Computed values

Ti3Ge (Pm-3n); r²SCAN; cell volume per atom 16.0 Å^3/atom